Computed values

* thermal ALD of Mo on Mo(111) using MoCl₅ and H₂, doses: 10 Pa for 2 s then 100 Pa for 10 s, with 5 s purges: a mean-field microkinetic model on optB88-vdW//rev-vdW-DF2 (worse than guessing on published processes) (remark: this model missed its lab check; etching; that may be false, as this functional puts deposition too far uphill) net areal density of Mo atoms added per cycle at 200 °C -0.93 atoms/nm², net areal density of Mo atoms added per cycle at 300 °C -0.47 atoms/nm², net areal density of Mo atoms added per cycle at 400 °C -1.2 atoms/nm²